Calculated properties

The etch step (*Ge)(*GeH)(*Si)SiH + HF(g) → (*Ge)(*GeH)(*Si)SiF + H2(g) (HF replacing H) on Si0.5Ge0.5(100)-(2×1) with one H per dimer atom (initial bond lengths at one Si site: Si–H 1.49 Å, Si–Si 2.36 Å, Si–Ge 2.40 and 2.45 Å, cell area 1.22 nm²) was studied in ωB97M-V//r²SCAN+rVV10 (remark: r2SCAN+rVV10 missed its lab check on barriers; one random arrangement of the alloy), where its activation barrier (from the adsorbed state) equals 1.49 eV, its transition-state energy (relative to the separated reactants) equals 1.28 eV, its reverse barrier (from the adsorbed products) equals 2.30 eV and its overall barrier (largest rise from any state to a later one, desorption included) equals 1.49 eV.
Within RPBE//r²SCAN+rVV10, the reaction AsH3(g) → AsH2* + H* (dissociative adsorption) at the two atoms of one dimer (bare Si and bare Si) on clean Si(001)-(2×1) under −3.0% biaxial strain (2.22 nm² slab cell) (remark: r2SCAN+rVV10 missed its lab check on barriers) is found to have an activation barrier (from the adsorbed state) of 0.58 eV, a transition-state energy (relative to the separated reactants) of 0.18 eV and a reverse barrier of 1.95 eV.
Within rev-vdW-DF2//r²SCAN+rVV10, the etch step (*O)SiF3 + *Si-F → *O-*Si + SiF4(g) (SiF4 leaving, with a neighbour's F; once the site has reacted with 2 HF) on α-cristobalite SiO2(101) with 4.9 × 10¹⁴ F atoms per cm² (lateral cell area of 1.63 nm²) (remark: r2SCAN+rVV10 missed its lab check on barriers; a lower path may exist) is found to have an activation barrier of 2.95 eV and a reverse barrier (from the adsorbed products) of 0.41 eV.
The reaction N-H* + PH2(tBu) → N-PH2* + isobutane (PH2(tBu) = (tert-butyl)phosphine) on amorphous Si3N4 with 4.3 NH2 and 4.3 NH per nm² (1.16 nm² cell) was studied in HSE06-D3(BJ)//r²SCAN+rVV10 (remark: r2SCAN+rVV10 missed its lab check on barriers; its edge-sharing tetrahedra may be unusually reactive; one patch of a glass that a learned potential made; the slab has a lower form), where its activation barrier (from the adsorbed state) equals 2.71 eV and its transition-state energy (relative to the separated reactants) equals 2.06 eV.
Within optB88-vdW//r²SCAN+rVV10, the reaction butanal → C4H7O* + H* (as an enolate) on amorphous Al2O3 film surface with an areal OH density of 7.2/nm² (lateral cell area: 1.11 nm²) (remark: r2SCAN+rVV10 missed its lab check on barriers; includes a surface proton's move; one patch of a glass that a learned potential made; the slab has a lower form) is found to have an activation barrier (from the adsorbed state) of 1.00 eV.